First-principles data

cadmium(II) telluride, vacancy on the Cd sublattice next to I incorporated on the Te sublattice, charge -1, atom: I with 3 Cd at 2.98 Å, part of the defect; HSE06 ΔSCF on r2SCAN geometries (remark: such values missed their lab check, which had only other elements); I 3d core-level binding energy shift relative to substitutional I on the Te site in charge state +1: -0.76 eV